Simulation summary

Task: estimate the DFT (PBEsol) result for ScTi2Al4 (space group I4/mmm, tetragonal).
Answer: elastic modulus C33 166.3 GPa, elastic modulus C44 78.89 GPa, Poisson's ratio (Hill) 0.232, aggregate compressional wave velocity V_P 7.527 km/s, v_t (polycrystal) 4.448 km/s and Debye temperature from elastic constants 568.5 K

Task: estimate the DFT (PBEsol) result for TiPd4 (space group I4/m).
Answer: elastic modulus C33 249.2 GPa, elastic modulus C44 99.32 GPa, Poisson's ratio (Hill) 0.352, aggregate compressional wave velocity V_P 5.176 km/s, v_t (polycrystal) 2.475 km/s and Debye temperature from elastic constants 339.1 K

Q: What does DFT (PBEsol) give for Hf4CN3 (space group I4/mmm, tetragonal)?
A: The elastic modulus C33 is 590.9 GPa, the elastic modulus C44 is 149.7 GPa, the Poisson's ratio (Hill) is 0.226, the aggregate compressional wave velocity V_P is 6.156 km/s, the v_t (polycrystal) is 3.662 km/s and the Debye temperature from elastic constants is 532.9 K.

Q: What does HISS give for GaSc4N5 (space group I-4)?
A: The elastic modulus C33 is 201.7 GPa, the elastic modulus C44 is 87.58 GPa, the highest Γ-point phonon frequency of the simulation cell is 640.1 1/cm, the Poisson's ratio (Hill) is 0.349, the aggregate compressional wave velocity V_P is 7.859 km/s and the v_t (polycrystal) is 3.786 km/s.

Task: estimate the DFT (PBEsol) result for ZrPtGe (space group P6_3mc, hexagonal).
Answer: elastic modulus C33 202.5 GPa, elastic modulus C44 74.28 GPa, direction-averaged ρλ 40.10 10⁻¹⁶ Ω m², in-plane ρλ product 39.19 10⁻¹⁶ Ω m², ρλ along the c-axis 42.05 10⁻¹⁶ Ω m² and Poisson's ratio (Hill) 0.311

Q: What does DFT (PBEsol) give for HfVTi2N4 (space group I4/mmm, tetragonal) (remark: not the ground state; doubtful)?
A: The elastic modulus C33 is 642.8 GPa, the elastic modulus C44 is 136.0 GPa, the Poisson's ratio (Hill) is 0.253, the aggregate compressional wave velocity V_P is 8.072 km/s, the v_t (polycrystal) is 4.641 km/s and the Debye temperature from elastic constants is 719.4 K.

Task: estimate the vdW-DF2 result for PbAg2Se2 (space group P-3m1, trigonal).
Answer: elastic modulus C33 63.38 GPa, elastic modulus C44 12.17 GPa, Poisson's ratio (Hill) 0.360, aggregate compressional wave velocity V_P 2.915 km/s, v_t (polycrystal) 1.362 km/s and Debye temperature from elastic constants 150.1 K

Task: estimate the DFT (PBEsol) result for Ga3Al2As2Sb3 (space group R3m).
Answer: elastic modulus C33 117.9 GPa, elastic modulus C44 30.09 GPa, Poisson's ratio (Hill) 0.256, empirically predicted hardness H_V 5.190 GPa, aggregate compressional wave velocity V_P 4.609 km/s and v_t (polycrystal) 2.639 km/s

Task: estimate the DFT (PBEsol) result for Hf2Zr2C (space group P-3m1, trigonal).
Answer: elastic modulus C33 212.6 GPa, elastic modulus C44 43.63 GPa, Poisson's ratio (Hill) 0.279, aggregate compressional wave velocity V_P 4.570 km/s, v_t (polycrystal) 2.529 km/s and Debye temperature from elastic constants 316.8 K

Q: What does DFT (PBEsol) give for CaPdCuP2 (space group I-4m2, tetragonal)?
A: The elastic modulus C33 is 206.9 GPa, the elastic modulus C44 is 70.14 GPa, the free-carrier plasma energy averaged over all directions is 4.523 eV, the ħω_p,ab is 4.451 eV, the intraband plasma energy for polarisation parallel to the c axis is 4.664 eV and the direction-averaged ρλ is 18.36 10⁻¹⁶ Ω m².

Q: What does r2SCAN meta-GGA give for Ag5InF8 (space group I-4, tetragonal)?
A: The elastic modulus C33 is 115.8 GPa, the elastic modulus C44 is 2.39 GPa and the Poisson's ratio (Hill) is 0.463.

Task: estimate the DFT (PBEsol) result for PdNiCu4 (space group P4/mmm, tetragonal).
Answer: elastic modulus C33 192.0 GPa, elastic modulus C44 115.0 GPa, free-carrier plasma energy averaged over all directions 6.375 eV, ħω_p,ab 6.528 eV, intraband plasma energy for polarisation parallel to the c axis 6.059 eV and direction-averaged ρλ 7.758 10⁻¹⁶ Ω m²

Q: What does DFT (PBEsol) give for LuY3Ag2 (space group P4/mmm, tetragonal)?
A: The elastic modulus C33 is 82.53 GPa, the elastic modulus C44 is 39.22 GPa, the free-carrier plasma energy averaged over all directions is 3.466 eV, the ħω_p,ab is 4.050 eV, the intraband plasma energy for polarisation parallel to the c axis is 1.800 eV and the direction-averaged ρλ is 15.48 10⁻¹⁶ Ω m².

Task: estimate the DFT (PBEsol) result for CuAu2PdIn (space group P3m1).
Answer: elastic modulus C33 174.3 GPa, elastic modulus C44 14.62 GPa, Poisson's ratio (Hill) 0.446, aggregate compressional wave velocity V_P 3.397 km/s, v_t (polycrystal) 1.060 km/s and Debye temperature from elastic constants 137.9 K

Task: estimate the DFT (PBEsol) result for Zr2NbAu (space group P4/mmm, tetragonal).
Answer: elastic modulus C33 173.3 GPa, elastic modulus C44 62.59 GPa, Poisson's ratio (Hill) 0.367, aggregate compressional wave velocity V_P 4.372 km/s, v_t (polycrystal) 2.002 km/s and Debye temperature from elastic constants 250.3 K

Task: estimate the DFT (PBEsol) result for HfCdZn (space group P4/nmm, tetragonal).
Answer: elastic modulus C33 126.9 GPa, elastic modulus C44 47.60 GPa, free-carrier plasma energy averaged over all directions 4.578 eV, ħω_p,ab 4.956 eV, intraband plasma energy for polarisation parallel to the c axis 3.708 eV and direction-averaged ρλ 14.70 10⁻¹⁶ Ω m²

Q: What does rVV10 give for Sn2S2SeTe (space group P3m1)?
A: The elastic modulus C33 is 32.44 GPa, the elastic modulus C44 is 7.71 GPa and the Poisson's ratio (Hill) is 0.327.

Task: estimate the DFT-LDA result for Y6Pb3O2 (space group I4/mmm).
Answer: elastic modulus C33 153.3 GPa, elastic modulus C44 37.44 GPa, Poisson's ratio (Hill) 0.276, aggregate compressional wave velocity V_P 4.281 km/s, v_t (polycrystal) 2.380 km/s and Debye temperature from elastic constants 276.1 K

Q: What does DFT-LDA give for RbNaPtH2 (space group R3m, rhombohedral)?
A: The elastic modulus C33 is 11.94 GPa, the elastic modulus C44 is 3.88 GPa, the Poisson's ratio (Hill) is 0.363, the aggregate compressional wave velocity V_P is 2.076 km/s, the v_t (polycrystal) is 0.961 km/s and the Debye temperature from elastic constants is 114.3 K.

Task: estimate the HSE06 hybrid DFT result for TiPd5Zn (space group P4/mmm, tetragonal).
Answer: elastic modulus C33 159.0 GPa, elastic modulus C44 82.66 GPa, Poisson's ratio (Hill) 0.334, aggregate compressional wave velocity V_P 4.730 km/s, v_t (polycrystal) 2.362 km/s and Debye temperature from elastic constants 316.3 K

Q: What does DFT (PBEsol) give for Co3InAl2 (space group P4/mmm, tetragonal)?
A: The elastic modulus C33 is 253.6 GPa, the elastic modulus C44 is 121.8 GPa, the Poisson's ratio (Hill) is 0.262, the aggregate compressional wave velocity V_P is 6.343 km/s, the v_t (polycrystal) is 3.604 km/s and the Debye temperature from elastic constants is 516.0 K.

Q: What does r2SCAN+rVV10 give for NiCuS2 (space group P-4m2, tetragonal)?
A: The elastic modulus C33 is 40.98 GPa, the elastic modulus C44 is 8.71 GPa, the highest Γ-point phonon frequency of the simulation cell is 309.6 1/cm and the Poisson's ratio (Hill) is 0.316.

Q: What does HSE06 hybrid DFT give for CaNi2GaSi (space group I4mm, tetragonal)?
A: The elastic modulus C33 is 121.8 GPa, the elastic modulus C44 is 41.49 GPa, the Poisson's ratio (Hill) is 0.320, the aggregate compressional wave velocity V_P is 5.104 km/s, the v_t (polycrystal) is 2.624 km/s and the Debye temperature from elastic constants is 346.1 K.

Task: estimate the DFT (PBEsol) result for MgCdPt2In2 (space group P-4m2, tetragonal).
Answer: elastic modulus C33 132.9 GPa, elastic modulus C44 20.44 GPa, Poisson's ratio (Hill) 0.392, aggregate compressional wave velocity V_P 3.588 km/s, v_t (polycrystal) 1.512 km/s and Debye temperature from elastic constants 184.4 K